When cubic Rb2RuBr6 (Fm-3m, #225) is calculated with r²SCAN+rVV10, the average net Bader charge per Rb atom is 0.86 e, the average net Bader charge per Ru atom is 1.11 e and the average net Bader charge per Br atom is -0.47 e.